Calculated properties

At the r2SCAN on HSE06 geometries level, Zr on Si's site next to Zr on Si's site in alpha-quartz SiO2 in P3221 (charge +1, spin 1/2, about C1 symmetry, nucleus: O with 1 Si at 1.62 Å and 1 Zr at 1.90 Å, 2.51 Å from the atom with the most spin) shows a ¹⁷O nuclear quadrupole coupling e²Qq/h of -2.38 MHz and a net unpaired spin inside the atomic Voronoi polyhedron of 0.052 electrons. At the r²SCAN level, Re on the Ga site in zinc-blende GaP (μ_tot(q = +1) = 1 μB, μ_tot(q = 0) = 0 μB) (remark: such barriers missed their lab check, and real ones can be far lower) shows a ΔE_b for h⁺ capture (Marcus), initial charge state 0 of 0.03 eV.